{"formula": "C14 TiCr2", "sg": "P63/mmc", "case": "(10-10) surface, 12.5 Å film", "xc": "DFT (PBEsol)", "workfunction [eV]": 4.1}
{"formula": "La3Ti2N6", "case": "(101) film, about 8 Å thick (on the ordered crystal's own axes), with V for the outermost Ti", "xc": "PBEsol+DMFT", "largest lasting magnetic moment of any d shell in the paramagnetic regime [Bohr magnetons]": 0.000, "max. instantaneous d moment [Bohr magnetons]": 1.609}
{"formula": "Au12InSi", "sg": "R-3", "xc": "PET-OMAD-S (machine-learned potential)", "atomic volume [Å³/atom]": 17}
{"formula": "Zn₈CdSe₉", "sg": "Cm, #8", "case": "pair in the close arrangement", "xc": "SCAN+rVV10", "remark": "doubtful: it includes the strain energy of another functional's geometry", "pair interaction energy (negative = attractive) [eV]": 0.088}